Calculated properties

amorphous HfO2 surface bearing 6.7 OH groups per nm², dichlorobis(cyclopentadienyl)hafnium adsorbed on a full inhibitor layer of aniline (bound by aniline + OH* → C6H6N* + H2O; 4.2 per nm²), 1.19 nm² periodic slab model; r²SCAN+rVV10 (remark: one patch of a glass that a learned potential made); minimum interatomic distance between Cl of the adsorbed molecule and H of the inhibitor layer: 2.75 Å; Hf height of the precursor above the pristine layer's top heavy atom: 1.6 Å; Bader charge of the adsorbate: 0.00 e
amorphous SiO2 surface bearing 4.1 OH groups per nm², MoCl5 adsorbed on a full inhibitor layer of ethanol (bound by EtOH + OH* → C2H5O* + H2O; 3.4 per nm²), 1.45 nm² periodic slab model; r²SCAN+rVV10 (remark: one patch of a glass that a learned potential made; the slab has a lower form); minimum interatomic distance between Cl of the adsorbed molecule and H of the inhibitor layer: 2.81 Å; Mo height of the precursor above the pristine layer's top heavy atom: 0.0 Å; Bader charge of the adsorbate: 0.00 e
Cu2O(100) surface bearing 5.6 bridging OH groups per nm², representing the native oxide of copper, HfCl4 adsorbed on a full inhibitor layer of butylphosphonic acid (bound by BuPO3H2 + OH* → PC4H10O3* + H2O; 5.6 per nm²), less one molecule per cell,, 1.43 nm² periodic slab model; r²SCAN+rVV10 (remark: the adsorbed precursor has a lower state, perhaps behind a barrier; the reference layer relaxed to a lower form); minimum interatomic distance between Cl of the adsorbed molecule and H of the inhibitor layer: 2.82 Å; Hf height of the precursor above the pristine layer's top heavy atom: 0.9 Å; Bader charge of the adsorbate: 0.01 e
bare Mo(110), MoCl5 adsorbed on a full inhibitor layer of butanoic acid (bound by nPrCOOH → C4H7O* + O* + ½ H2; 3.9 per nm²), 1.54 nm² cell; r²SCAN+rVV10 (remark: the adsorbed precursor is ionized, so this holds only at about one per cell); minimum interatomic distance between Cl of the adsorbed molecule and H of the inhibitor layer: 2.64 Å; Mo height of the precursor above the pristine layer's top heavy atom: 1.1 Å; Bader charge of the adsorbate: -0.61 e
amorphous Si3N4 surface with 4.3 NH2 nm⁻² and 4.3 NH nm⁻², MoCl5 adsorbed on a full inhibitor layer of butylamine (bound by BuNH2 → C4H11N*; 1.7 per nm²), 1.16 nm² periodic slab model; r²SCAN+rVV10 (remark: one patch of a glass that a learned potential made; the slab has a lower form); minimum interatomic distance between Cl of the adsorbed molecule and H of the inhibitor layer: 2.17 Å; shortest adsorbate–surface Mo–N distance (Mo of the adsorbate, N of the surface): 2.36 Å; Mo height of the precursor above the pristine layer's top heavy atom: -0.3 Å; Bader charge of the adsorbate: -0.95 e
disordered RuO2/Ru(0001) with 3.8 OH nm⁻², a stand-in for ruthenium's native oxide, HfCl4 adsorbed on a full inhibitor layer of aniline (bound by aniline + OH* → C6H6N* + H2O; 3.8 per nm²), less one molecule per cell,, 1.57 nm² periodic slab model; r²SCAN+rVV10 (remark: its electronic state is in doubt; one patch of a glass that a learned potential made); minimum interatomic distance between Cl of the adsorbed molecule and H of the inhibitor layer: 2.45 Å; shortest adsorbate–surface Hf–O distance (Hf of the adsorbate, O of the surface): 2.05 Å; Hf height of the precursor above the pristine layer's top heavy atom: -2.6 Å; Bader charge of the adsorbate: -0.13 e
clean Ru(0001), TiCl4 adsorbed on a full inhibitor layer of acetic acid (bound by AcOH → C2H3O2* + ½ H2; 7.6 per nm²), 1.57 nm² periodic slab model; r²SCAN+rVV10 (remark: the adsorbed precursor is ionized, so this holds only at about one per cell); minimum interatomic distance between Cl of the adsorbed molecule and H of the inhibitor layer: 2.97 Å; Ti height of the precursor above the pristine layer's top heavy atom: 3.7 Å; Bader charge of the adsorbate: -0.41 e
clean W(110), MoCl5 adsorbed on a full inhibitor layer of 1-hexyne (bound by BuCCH → C6H9* + ½ H2; 5.4 per nm²), 1.48 nm² periodic slab model; r²SCAN+rVV10 (remark: the adsorbed precursor is ionized, so this holds only at about one per cell); minimum interatomic distance between Cl of the adsorbed molecule and H of the inhibitor layer: 2.73 Å; Mo height of the precursor above the pristine layer's top heavy atom: 2.0 Å; Bader charge of the adsorbate: -0.56 e
TiN (100), bare, TiCl4 adsorbed on a full inhibitor layer of acetylacetone (enol) (bound by Hacac → C5H7O2* + ½ H2; 3.4 per nm²), 1.78 nm² periodic slab model; r²SCAN+rVV10 (remark: the adsorbed precursor is ionized, so this holds only at about one per cell); minimum interatomic distance between Cl of the adsorbed molecule and H of the inhibitor layer: 2.71 Å; Ti height of the precursor above the pristine layer's top heavy atom: 3.3 Å; Bader charge of the adsorbate: -0.59 e